ring cleavage of surface-bound cyclo[C(CHCH)CHCHCHCH] to give the open-chain species CHCHCHCHCCHCH* on Rh(100) was studied in r²SCAN+rVV10//rev-vdW-DF2 (remark: not checked against measurements), where its reaction energy with each species adsorbed separately equals 0.31 eV.
Within DFT-HSE06, interstitial O atom in the vicinity of the a-HfO₂/a-InGa₃Zn₂O₈ interface (a-InGa₃Zn₂O₈, 1.1 Å from interface 1, bonding 1 Hf + 1 O (charge +2) / 1 Ga + 1 Hf + 1 In (charge -2)) (remark: one site in one model; shallow levels aren't counted; includes a wider rearrangement of the stack) is found to have a stable defect charge at EF − EV = 0, with EV that of a-InGa₃Zn₂O₈ of 2 e and a most stable charge state when EF lies at the CBM of a-InGa₃Zn₂O₈ of -2 e.
An O atom (bonded to 2 In and 1 Ga; to 3 In and 1 Ga without the defect; 3.06 Å from the defect) at an O vacancy (charge 0; the missing O was bonded to 1 In and 2 Ga; nearest metals In at 1.4 Å, Ga at 1.8 Å, Ga at 2.3 Å, In at 3.5 Å and In at 3.5 Å) in amorphous InGaZnO_x (In/Ga/Zn molar ratio 3/1/1) was studied in LAK on r²SCAN geometries (remark: such values missed their lab check; a learned potential made the glass; it may ionize in a larger cell), where its ¹⁷O NMR quadrupolar coupling parameter C_Q equals 3.68 MHz.
Within DFT-r2SCAN, ZnTe (F-43m) with Li on 3.12% of the Zn sites (5.6×10²⁰ cm⁻³) (periodic array of neutral dopants, at the undoped r2SCAN+rVV10 lattice) (remark: the same calculation in HSE06 missed its lab check) is found to have a change in m_opt with SOC relative to without SOC (undoped host, RBA, matched hole density) of 13 %.
Mo(NH)(PF₃)₄* → Mo(PF₃)₄* + NH* on the Mo/N-terminated β-Mo₂N(001) surface was studied in rev-vdW-DF2 (remark: this method puts whole depositions too far uphill; a bond is so stretched that an adsorbate may be little more than its pieces), where its reaction energy with each species adsorbed separately equals -0.32 eV.
the reaction Ta((CH3)3CN)(HN(CH3)2)(N(CH3)2)(NH)* → Ta((CH3)3CN)(N(CH3)2)(NH)* + HN(CH3)2* on N-terminated ε-TaN(10-11) was studied in harmonic transition-state theory on rev-vdW-DF2 (remark: this method missed its lab check on barriers; only an estimate, as no saddle converged), where its log10 k_fwd (s⁻¹) at 200 °C equals 8.1, its log10 k_fwd (s⁻¹) at 300 °C equals 9.2, its log10 k_fwd (s⁻¹) at 400 °C equals 9.9 and its log10 kb (s⁻¹ per site, unit coverages) at 300 °C equals -2.9.
Within DD-PBE0, O interstitial in amorphous In-Ga-O (In:Ga = 1:5) (site where it relaxes to a peroxide ion at charge 0, O bonded to Ga (1.87, 2.12 Å) and its partner O to Ga (1.89 Å)) (remark: a learned potential made the glass; not checked against measurements, and a related check on crystals missed; a single hole may be bound too weakly; one site in one model; includes a lasting rearrangement of the glass) is found to have a transition level ε(0/-) measured down from the CBM of 1.81 eV, a transition level ε(-/2-) measured down from the CBM of 2.34 eV, a transition level ε(0/-) measured from the VBM of 2.64 eV and a transition level ε(-/2-) measured from the VBM of 2.11 eV.
Y-doped tetragonal (P42/nmc) Hf₀.₂₅Zr₀.₇₅O₂ with Y on 6.25% of cation sites and compensating vacancies on 1.56% of O sites (unstressed, disorder represented by a single Zr₂₃Hf₇Y₂O₆₃ quasirandom cell) was studied in DFT-PBEsol (remark: the same calculation in r2SCAN+rVV10 missed its lab check), where its energy relative to the polar orthorhombic Pca2_1 phase equals 8.4 meV per formula unit.
An Al atom (bonded to 3 O at 1.71 to 1.75 Å and 1 N at 2.05 Å; bonded to the added N; 2.1 Å into the amorphous Al2O3 from the interface) at an O vacancy with 2 N in place of 2 O beside it (charge +6; 0.1 Å into the amorphous Al2O3 from the interface) in a stack of all-amorphous Al₂O₃-on-InGaZnO₄ stack was studied in r²SCAN ΔSCF on HSE06 geometries (remark: atoms' shifts narrowly missed their lab check; one small model of the interface; includes a wider rearrangement of the stack; an unsure alignment; atoms move off their sites; the frozen core made Al's shifts 12% off in test molecules), where its Al 2p chemical shift from the average binding energy in the bulk-like region of the amorphous Al₂O₃ in the absence of the defect equals 2.56 eV.
AlHI₂ adsorbate on NiAl(100), Al-terminated was studied in r²SCAN+rVV10//rev-vdW-DF2 (remark: the same calculation in rev-vdW-DF2 missed its lab check), where its binding energy to the surface (negative if bound) equals -3.08 eV and its reaction energy of formation from solid aluminum, gaseous HI and gaseous H₂ equals -4.53 eV.
Within DFT-r2SCAN, a Ga atom (bonded to 5 O; 3.69 Å from the defect) at interstitial H (charge +1; as a hydroxyl; nearest metals Ga at 2.5 Å, Ga at 2.7 Å, Ga at 2.7 Å, In at 2.7 Å and Ga at 3.3 Å) in a-In-Ga-O (cation ratio In:Ga = 1:2) (remark: not checked against measurements; a learned potential made the glass; without the cell's charged background, about 0.2 eV higher per unit of positive charge; with the core hole its sign may differ) is found to have an initial-state contribution to the Ga 1s binding energy shift from the average over Ga atoms in the defect-free film of 0.09 eV and a Ga 1s binding energy shift in the initial-state approximation, relative to the same atom without the defect of 0.13 eV.
The N–C complex (N_O–C_O) in HfZrO₄ (space group Pc) (polar orthorhombic phase, Hf and Zr in alternate (001) planes, charge 0, spin 1/2, on the O site with 2 Hf and 2 Zr at a mean 2.19 Å and the O site with 2 Hf and 2 Zr at a mean 2.19 Å, about C1 symmetry, nucleus: Hf with 6 O at 2.03 to 2.39 Å and 1 C at 2.60 Å, 2.6 Å from the atom with the most spin) was studied in DD-PBE0 on HSE06 geometries, where its integrated spin magnetization in the atom's Voronoi volume equals 0.048 electrons.
Within rev-vdW-DF2, the band of the O-H stretch of OH bonded to Hf (the highest in wavenumber of 3 such; one mode per cell) at the reacting site before the step Hf-O-H* + AlMe3 → Hf-O-AlMe2* + CH4 (earlier: HfCl4 binds at O-H and loses Cl as HCl, then H2O replaces the grafted group's Cl with OH, releasing HCl (three times)) on (101) surface of α-cristobalite SiO₂ with 4.9 Q³ silanols/nm² (simulation cell of 1.6 nm²) is found to have a mean length of the bonds involved in the stretch of 0.964 Å.
Within DFT-HSE06, the H–Ga complex (Hᵢ–Ga_Mg) in MgO (space group Fm3̄m) (charge -1, spin 1/2, about C3v symmetry, nucleus: O with 5 Mg at 2.01 to 2.11 Å and 1 Ga at 2.28 Å, 2.28 Å from the atom with the most spin, mean of 3 alike) (remark: this charge is never the stable one) is found to have a smallest-magnitude principal value of the ¹⁷O hyperfine tensor of -120 MHz, a ¹⁷O A-tensor eigenvalue of intermediate magnitude of -120 MHz, a principal component of A(¹⁷O) with the largest absolute value of -161 MHz and a core contribution to the ¹⁷O Fermi contact term of 8.94 MHz.
NH₃-assisted hydrolysis of the Si–C bond in Si(OSiH₃)(OH)₂-CH₃ (a low-k organosilicate cluster model) in aqueous solution (1 M etchant, 3 more waters treated explicitly, associative channel) was studied in r²SCAN-D4/SMD//B3LYP-D4 (remark: this method missed its lab check; the change with temperature is unreliable), where its log10 k (Eyring, per bond, k in s⁻¹, 80 °C, 1 M etchant) equals -9.6.
the oxidative attack of H₂O₂ on the In–P bond of the In(OH)₂(H₂O)–PH₂ cluster model of InP in water (reactants plus 3 explicit H2O, etchant conc. 1 M, multistep oxidative route) was studied in r²SCAN-D4/SMD//B3LYP-D4 (remark: this method missed its lab check; includes the metal's uptake of water; the metal may hold too few waters), where its Gibbs free energy of the fourth transition state (2 H transfers) relative to the separated reactants at 25 °C equals -316.0 kJ mol⁻¹, its Gibbs energy of the fourth intermediate relative to the separated reactants (with the bond whole and a new group other than water on the metal after the oxidant has split, 25 °C) equals -309.0 kJ/mol and its relative free energy ΔG of the In–P bond-breaking transition state TS5 at 25 °C (separated reactants taken as zero) equals -297.3 kJ mol⁻¹.
gaseous NiCl2 (name: nickel dichloride) was studied in PBE0-D3(BJ)//ωB97X-D3(BJ) (remark: not checked against measurements; this method's vertical and adiabatic electronic energies are in an impossible order, so at least one is poor), where its IP_vert equals 11.06 eV.
The reaction N-H* + YCp3 → N-Y(C5H5)2* + CpH (first ligand exchange) on β-Si₃N₄(0001) functionalized with 6.0 NH₂ and 6.0 NH per square nanometer (simulation cell of area 1.50 nm²) was studied in HSE06-D3(BJ)//r²SCAN+rVV10, where its computed E_gap (thin slab, incl. surface states, before reaction) equals 4.14 eV, its highest occupied orbital energy E_HOMO of the unreacted slab (vacuum level at zero) equals -4.87 eV, its position of the initial slab's lowest empty electronic state relative to E_vac equals -0.73 eV, its computed band gap of the thin slab at the transition state (surface states included) equals 3.41 eV, its computed thin-slab band gap with surface states for the product surface after any gaseous product has desorbed equals 3.38 eV and its highest occupied level of the slab relative to the vacuum level after the reaction and removal of any gaseous product equals -4.89 eV.
Within r²SCAN+rVV10, EtOH adsorbed on fluorinated monoclinic ZrO2(001), with 7.5 bridging F per nm² (non-dissociative adsorption, θ = 0.93 nm⁻²) (remark: not checked against measurements) is found to have a ΔE_ads (negative means binding) of -1.49 eV.
Within DFT-PBEsol, the band of the Si-H stretch of SiH bonded to three Si (one mode per cell) at the reacting site after the step Si2H6(g) → SiH3* + SiH3* (at two bonded surface atoms (bare Si and bare Ge)) on H/Si(110) (H-capped everywhere but the reacting site) (simulation cell of 1.3 nm²) (remark: not checked against measurements; the product may have lower forms; rough, from few k-points) is found to have an IIR per cell (in-plane, x + y) of 110 km/mol.
Within rev-vdW-DF2, the band of the C-H stretch of CH3 bonded to N (the lower in wavenumber of 2 such; 2 modes per cell) at the reacting site before the step NMe2* → NMe* + CH3* (earlier: NMe2 is adsorbed alone) on adsorbate-free Mo(110) (simulation cell of 1.1 nm²) (remark: not checked against measurements) is found to have an IIR per cell (E ⊥ surface) of 11 km/mol.
Within DD-PBE0 on HSE06 geometries, Zr on In's site next to interstitial O in bixbyite In2O3 (space group Ia-3) (charge 0, spin 1/2, on the In site with 6 O at a mean 2.19 Å, about C1 symmetry, nucleus: Zr with 7 O at 2.01 to 2.23 Å, part of the defect, 2.01 Å from the atom with the most spin) (remark: this charge is never the stable one; the isotropic part is numerically unsure by about 3 MHz; the isotropic part lacks core polarization) is found to have a ⁹¹Zr isotropic hyperfine coupling constant of 11.7 MHz.
interstitial O atom in the vicinity of the a-HfO₂/a-In₂O₃ interface (1.1 Å into the amorphous In2O3 from interface 2, bonded to 2 In + 1 O at charge +2, bonded to 1 Hf + 3 In at charge -2) was studied in HISS (remark: one site in one model; includes a wider rearrangement of the stack; the defect moves or rebonds away from this site; not converged with the cell's size; its depth differs with its charge; the same calculation in HSE06 missed its lab check), where its effective correlation energy U for defect charge q = +1 equals -2.30 eV and its effective correlation energy U for defect charge q = 0 equals 2.37 eV.
amorphous indium gallium oxide (3:1 In:Ga) with one O replaced by F (O site originally coordinated by four In atoms at 2.13, 2.21, 2.31 and 2.64 Å) was studied in DFT-r2SCAN (remark: a learned potential made the glass; not checked against measurements; one site in one model), where its Fermi level, counted upwards from the conduction band minimum, at which the ion takes two electrons and parts into a neutral O vacancy and a distant ion (charge +1) equals 1.60 eV.